Task: estimate the PBE result for cubic Laves phase yttrium dialuminide.
Answer: formation energy from the elements -0.5 eV/atom
Experimentally, it has a formation enthalpy of -151 kJ/mol (298 K).